1. CsHgLiTe2 in #119: PET-MAD-S 1.6 (machine-learned potential) ΔEf -0.93 eV/atom
2. AlRu2Sc3 in #123, lattice parameters set to MgSc3Ru2 values: AM05 density of electronic states g(E) within roughly 0.2 eV on either side of the Fermi level 0.533 states/eV per atom
3. ordered In0.8Al0.2P in #119: PET-OMAD-S (machine-learned potential) bulk elastic modulus 68 GPa
4. IMgSbSe2 in #12, +1.6% axial strain in the [100] direction: MACE-MPA-0 (machine-learned potential) V/N 29.2 A^3/atom
5. GeS2 in Fdd2: r2SCAN meta-GGA orientationally averaged electronic relative permittivity εr,∞ 4.264, direction-averaged n(0) 2.065; vs experiment: refractive index 2.25 (orthorhombic, single crystal, least principal value, yellow light)
6. La2Co2AlSi in P4mm: AM05 V/N 19.8 A^3/atom
7. Sc5In3N8 in Pmmm: LDA (VWN) computed min. direct gap 0.725 eV
8. PdTiZn2 in #216: SCAN+rVV10 V/N 14.1 A^3/atom
9. MoZr3 in #71: PBEsol+SOC density of electronic states g(E) within roughly 0.2 eV on either side of the Fermi level 1.074 states/eV per atom
10. ordered BaSe0.25Te0.75 in #47: r2SCANh computed E_gap 2.50 eV
11. TiVPd2Si4 in P4/mmm: GGA-PBEsol (remark: without LO-TO splitting) maximum zone-center phonon frequency (no LO-TO splitting) 352 cm^-1
12. Ag2Ni3Y in #191: DFT-LDA density of electronic states g(E) within roughly 0.2 eV on either side of the Fermi level 0.700 states/eV per atom
13. rubidium tellurate in #139: AFQMC cohesion energy 3.598 eV/atom
14. c-Zr3N4 in I-43d, -1% biaxial strain in the (001) plane: Hartree-Fock computed E_gap 8.45 eV; vs experiment: unstrained Zr3N4 (cubic Th3P4 type, I-43d): band gap 1.6 eV (direct; spectroscopy combined with theory, soft X-ray spectroscopy)
15. Ba2PtAgN in P4/mmm: SOGGA softest optical mode frequency at q = 0 (negative if unstable) 28.62 cm^-1
16. HLaO in #216: SG4 orientationally averaged electronic relative permittivity εr,∞ 4.980, direction-averaged n(0) 2.232, signed birefringence (nε − nω) 0.000
17. Ag3Pt5 in #166: EAM (force field) bulk elastic modulus 233 GPa
18. niggliite (PtSn), -0.75% isotropic strain within the (0001) plane: r2SCAN meta-GGA relative change in the (0001) interplanar spacing 0.458 %
19. ordered Sn0.375Ge0.625 in #121: HSE06 hybrid DFT V/N 21.9 A^3/atom
20. Au4SbSr in #216: HSE06 hybrid DFT density of electronic states g(E) within roughly 0.2 eV on either side of the Fermi level 0.328 states/eV per atom
21. Cu2GaNi2Zr in #44: SOGGA ΔEf -0.34 eV/atom
22. Br3ClCsOV in #1: r2SCAN meta-GGA computed E_gap 1.05 eV
23. BiCsKScTe4 in #10: DFT-LDA V/N 34.5 A^3/atom
24. Sr2MnO2Cl2 in I4/mmm: rVV10 V/N 18.4 A^3/atom
25. WInO4 in Cmmm, +1% biaxial strain in the (001) plane: GGA-PBEsol (remark: without LO-TO splitting) maximum zone-center phonon frequency (no LO-TO splitting) 763 cm^-1
26. FeO3Sb in #6: TM (remark: not the ground state) V/N 13.2 A^3/atom
27. ordered Ba0.8Ca0.2Se in #166: MACE-MPA-0 (machine-learned potential) ΔEf -2.03 eV/atom
28. ReS3SeTi in #156: rVV10 bulk elastic modulus 50 GPa
29. AuGa2La in #166, +3% isotropic strain within the (0001) plane: GGA-PBEsol softest optical mode frequency at q = 0 (negative if unstable) 72.32 cm^-1
30. rock-salt lanthanum monoxide, -1.5% isotropic strain within the (001) plane: HSE06 hybrid DFT computed E_gap 0.00 eV; vs experiment: unstrained LaO (NaCl type, Fm-3m): band gap 0 eV (metallic, no gap)
31. PtSe6SnTi in #149: rVV10 softest optical mode frequency at q = 0 (negative if unstable) -63.75 cm^-1
32. CaF6Sn in #149, 4 GPa: DD-RSH-CAM computed min. direct gap 12.69 eV